First-principles data

Within HSE06, a v_Mg center in MgO (magnesium oxide) (charge -1, spin 1/2, about C4v symmetry, nucleus: Mg with 6 O at 2.01 to 2.22 Å, 2.22 Å from the atom with the most spin) (remark: HSE06, which gave the structure, may spread the hole too far) is found to have a quadrupole coupling eQVzz/h of ²⁵Mg of 5.81 MHz, a field-gradient asymmetry η of 0.00, a net spin on the atom (in its Voronoi cell) of 0.008 electrons, a net s spin on the atom (in its PAW sphere) of -0.002 electrons, a net p spin on the atom (in its PAW sphere) of 0.001 electrons and a net d spin on the atom (in its PAW sphere) of 0.003 electrons.

Within DD-PBE0 on HSE06 geometries, the C_O–Mg_Si center in low quartz (silica) (charge 0, spin 1, about C1 symmetry, nucleus: Mg with 4 O at 1.84 to 2.21 Å, part of the defect, 2.84 Å from the atom with the most spin) (remark: the ground state is unsure) is found to have a quadrupole coupling eQVzz/h of ²⁵Mg of -22.2 MHz and a net spin on the atom (in its Voronoi cell) of 0.007 electrons.